First-principles data

amorphous InGaZnO4 of low density (4.75 g/cm³), Ga atom (bonded to 4 O; 2.04 Å from the defect) at an O vacancy (charge +2; the missing O was bonded to 2 In and 1 Ga; nearest metals Ga at 2.0 Å, In at 2.4 Å, Zn at 2.8 Å, Ga at 2.8 Å and In at 2.8 Å); DFT (r2SCAN) (remark: not checked against measurements; a learned potential made the glass; includes a lasting rearrangement of the glass; without the cell's charged background, about 0.2 eV higher per unit of positive charge; with the core hole its sign may differ); initial-state Ga 1s core-level shift (CLS) from the mean Ga binding energy in the defect-free film: 0.12 eV; initial-state Ga 1s core-level binding energy shift relative to the same atom in the defect-free structure: 0.15 eV